DFT results

Formula & Case & Method & Remark & Cl 2p3/2 core-level shift with respect to Hf-bound Cl in gaseous HfCl4 [eV] \\
\hline
pristine surface of amorphous InGaZnO4 & Cl atom (bonded to Hf, and to Zn of the surface) of intact adsorbed HfCl4, adsorbed at an areal density of 0.86/nm² & PBEsol ΔSCF on r²SCAN+rVV10 geometries & not checked against measurements; one small patch, and a learned potential made the glass & -1.21 \\